Simulation summary

- Al2CoCu (space group P4/mmm), (110) surface, 4.0 Å film: LDA vacuum work function 4.84 eV
- Ce2O3, (0001)-oriented slab, thickness t ≈ 12 Å: PBEsol vacuum work function 2.62 eV
- TiCrSb2 (space group No. 164), (10-10) surface, slab thickness = 14.0 Å: LDA vacuum work function 4.92 eV
- L10 MnGa (space group No. 123), (110) surface, slab thickness = 15.3 Å: r2SCAN vacuum work function 4.56 eV
- Ac, (110)-oriented slab, thickness ~10 Å, Y replacing the outermost Ac atoms: r2SCAN vacuum work function 3.14 eV
- Co2B (space group I4/mcm), (101) surface, 4.8 Å film: LDA vacuum work function 5.19 eV
- FeSi-type CoSi, (001) surface, slab thickness = 6.6 Å: PW91 vacuum work function 4.59 eV [observed: CoSi (P213): work function 4.87 eV (polycrystal)]
- BeFeCoSi (space group No. 216), (110) surface, slab thickness = 7.5 Å: PBEsol (remark: doubtful) vacuum work function 5.02 eV
- YCBr (space group No. 12), 2D sheet, number of layers: 2: PBE+D3(BJ) vacuum work function 4.54 eV
- corundum-type Ti2O3, (0001) surface, slab thickness = 4.7 Å: r2SCAN vacuum work function 3.16 eV [observed: Ti2O3 (R-3c): work function 3.9 eV (single crystal, (10-12) face, UHV cleaved)]
- TaW (space group No. 65), (010) surface, slab thickness = 11.5 Å: WC vacuum work function 4.87 eV
- ScPt3, (111)-oriented slab, thickness ~9 Å, La replacing the outermost Sc atoms: PBE vacuum work function 3.06 eV
- Ti, (001)-oriented slab, thickness ~12 Å, Sb replacing the outermost Ti atoms: r2SCAN vacuum work function 4.26 eV
- TaNbC (space group No. 156), (11-20) surface, slab thickness = 4.7 Å: r2SCAN vacuum work function 3.46 eV
- ZrSiS (space group No. 129), (100) surface, slab thickness = 8.8 Å: MS2 vacuum work function 4.55 eV
- InAs, (110)-oriented slab, thickness ~13 Å, N replacing the outermost As atoms: LDA vacuum work function 4.80 eV